Calculated properties

Task: estimate the mBEEF result for Ti3MoSi2 [P4/mmm].
Answer: volume 15 Å³/atom